formula & system & method & result \\
\hline
beta-Si$_{3}$N$_{4}$ & C incorporated on the Si sublattice adjacent to the H interstitial (C$_{Si}$–H$_{i}$), charge +1, C1 symmetry, local vibrational mode: the 3rd highest of 5, shared by the defect's C and H & PBEsol at r2SCAN's lattice & ω$_{harm}$ 1206 cm-1 \\
gaseous Ni(NH2) & name: amidonickel & ωB97X-D3(BJ) & harmonic vibrational wavenumber (mode 1 of 6, in increasing order) 117 cm-1; harmonic vibrational wavenumber (mode 2 of 6, in increasing order) 619 cm-1; harmonic vibrational wavenumber (mode 3 of 6, in increasing order) 670 cm-1; harmonic vibrational wavenumber (mode 4 of 6, in increasing order) 1537 cm-1; harmonic vibrational wavenumber (mode 5 of 6, in increasing order) 3593 cm-1; harmonic vibrational wavenumber (mode 6 of 6, in increasing order) 3690 cm-1 \\